{"formula": "ordered GeSe0.5Te0.5", "case": "two-dimensional (2D) nanosheet, +2% uniaxial strain in its plane, at right angles to a shortest lattice vector, other dimensions held", "xc": "r²SCAN+rVV10", "ionization energy [eV]": 4.43}
{"formula": "HfSnS4", "case": "two-dimensional (2D) nanosheet", "xc": "HSEsol", "ionization energy [eV]": 7.28}
{"formula": "CaHI", "case": "two-dimensional (2D) nanosheet", "xc": "PBEsol", "ionization energy [eV]": 6.50}
{"formula": "ZrNCl", "case": "sheet, -0.75% uniaxial strain in its plane, at right angles to a shortest lattice vector", "xc": "LDA", "ionization energy [eV]": 6.92}
{"formula": "PbCl2", "case": "two-dimensional (2D) nanosheet, on the lattice of PbBr2", "xc": "LDA", "ionization energy [eV]": 7.29}
{"formula": "HfPtSSe3", "case": "two-dimensional (2D) nanosheet, +3% biaxial strain in its plane", "xc": "HSE06@PBE", "remark": "doubtful", "ionization energy [eV]": 6.12}
{"formula": "ordered W0.5Mo0.5S2", "case": "two-dimensional (2D) nanosheet", "xc": "PBE", "ionization energy [eV]": 5.83}
{"formula": "BiSbSeTe2", "case": "two-dimensional (2D) nanosheet", "xc": "PW91", "remark": "doubtful", "ionization energy [eV]": 5.23}
{"formula": "PtSe2", "case": "two-dimensional (2D) nanosheet, +2.4% uniaxial strain in its plane, at right angles to a shortest lattice vector, other dimensions held", "xc": "PBEsol", "ionization energy [eV]": 5.67}
{"formula": "NiBr2", "case": "two-dimensional (2D) nanosheet, on the lattice of NiCl2", "xc": "TPSS", "ionization energy [eV]": 5.70}
{"formula": "ordered In0.5Ga0.5S0.5Se0.5", "case": "two-dimensional (2D) nanosheet", "xc": "PBE", "remark": "doubtful", "ionization energy [eV]": 6.03}
{"formula": "SnO", "case": "two-dimensional (2D) nanosheet, +0.5% biaxial strain in its plane", "xc": "LDA", "ionization energy [eV]": 5.66}